Computed values

AlN (wurtzite), In content 25% of all cation sites, In in alternate (0001) layers only, Al36In12N48 periodic cell, no epitaxial constraint, relaxed lattice; PBEsol (remark: the same calculation in r2SCAN+rVV10 missed its lab check); ε∞ perpendicular to c: 5.23; ε∞,∥: 5.50
wurtzite GaN with Sc on 16.7% of the cation sites, (0001) film at 0% biaxial strain, one quasi-random Ga40Sc8N48 cell; PBEsol (remark: the same calculation in r2SCAN+rVV10 missed its lab check); ε∞ perpendicular to c: 6.05; ε∞,∥: 6.25